Calculated properties

Within r2SCAN meta-GGA, wolframite-type GaTaO₄ is found to have a linear strain along a (%) per 1% increase in volume of 0.30, an axial strain εb (%) at a volume strain of 1% of 0.39 and a per cent change in c-axis length for a unit-cell volume change of 1 per cent of 0.31.
Within r2SCAN meta-GGA, orthorhombic Ba₂Y(CO₃)₂F₃ (space group Pbcn, #60) is found to have a linear strain along a (%) per 1% increase in volume of 0.30, an axial strain εb (%) at a volume strain of 1% of 0.52 and a per cent change in c-axis length for a unit-cell volume change of 1 per cent of 0.19.
Within r2SCAN meta-GGA, BaAu2Sn2 (space group P4/nmm) is found to have a linear strain along a (%) per 1% increase in volume of 0.43 and a per cent change in c-axis length for a unit-cell volume change of 1 per cent of 0.14.
Within r2SCAN meta-GGA, TbAgSe2 (space group I41md) is found to have a linear strain along a (%) per 1% increase in volume of 0.14 and a per cent change in c-axis length for a unit-cell volume change of 1 per cent of 0.72.
Within r2SCAN meta-GGA, perovskite LaRhO₃ is found to have a linear strain along a (%) per 1% increase in volume of 0.43, an axial strain εb (%) at a volume strain of 1% of 0.28 and a per cent change in c-axis length for a unit-cell volume change of 1 per cent of 0.29.
Within r2SCAN meta-GGA, orthorhombic ordered Mg₀.₇₅Hg₀.₂₅O (space group Cmmm, #65) is found to have a linear strain along a (%) per 1% increase in volume of 0.33, an axial strain εb (%) at a volume strain of 1% of 0.31 and a per cent change in c-axis length for a unit-cell volume change of 1 per cent of 0.36.
BaLa2Ta2N6 (space group I4/mmm) was studied in r2SCAN meta-GGA, where its linear strain along a (%) per 1% increase in volume equals 0.27 and its per cent change in c-axis length for a unit-cell volume change of 1 per cent equals 0.45.
Within r2SCAN+rVV10, triclinic Cu(AsF₆)₂ (space group P1̄, #2) is found to have a linear strain along a (%) per 1% increase in volume of 0.43, an axial strain εb (%) at a volume strain of 1% of 0.18 and a per cent change in c-axis length for a unit-cell volume change of 1 per cent of 0.40.
Within r2SCAN+rVV10, beta-GaS is found to have a linear strain along a (%) per 1% increase in volume of 0.14 and a per cent change in c-axis length for a unit-cell volume change of 1 per cent of 0.71.
Within r2SCAN+rVV10, AgIn3P2Te2 (space group P-4m2) is found to have a linear strain along a (%) per 1% increase in volume of 0.34 and a per cent change in c-axis length for a unit-cell volume change of 1 per cent of 0.31.
Within r2SCAN meta-GGA, monoclinic YMoN₃ (space group C2/c, #15) is found to have a linear strain along a (%) per 1% increase in volume of 0.37, an axial strain εb (%) at a volume strain of 1% of 0.50 and a per cent change in c-axis length for a unit-cell volume change of 1 per cent of 0.39.
SrFe3(P2O7)2 (space group P21/c) was studied in r2SCAN+U, where its linear strain along a (%) per 1% increase in volume equals 0.36, its axial strain εb (%) at a volume strain of 1% equals 0.44 and its per cent change in c-axis length for a unit-cell volume change of 1 per cent equals 0.26.